DFT results

NTa [#189], vacancy-assisted Ga migration, substitutional on the Ta site, paired with V_Ta / RPBE on r2SCAN geometries (remark: not checked against measurements; activation energies built on it missed their lab check) / migration energy in the (001) plane: 4.33 eV / upper limit on the migration energy for diffusion in all three dimensions: 5.25 eV / maximum saddle-point energy of the dopant-moving jumps, with the lowest dopant–vacancy pair as zero: 3.78 eV